compound; symmetry; functional; calculated largest energy gap near the Fermi level [eV]; calculated HOMO-LUMO energy gap ΔE_HL [eV]
GaAl5N6; R3; optB88-vdW; 4.030; 4.030